{"compound": "Sn at the coincidence-site interface formed by Mo(110) and wurtzite-type AlN(000-1) with N termination", "system": "lowest-energy site, one solute atom per 0.84 nm², 6:5 surface unit cell match, twist angle 19.5°, AlN strain 1.4% and -0.6%", "method": "r2SCAN", "remark": "an idealized interface, with no sites tried inside the AlN", "smallest Sn-N spacing around the Sn solute [Å]": 2.29, "smallest Sn-Mo spacing around the Sn solute [Å]": 2.77, "smallest Sn-Al spacing around the Sn solute [Å]": 2.95, "QTAIM charge of the Sn solute [e]": 0.09, "Sn solute Voronoi volume [Å3]": 16.4}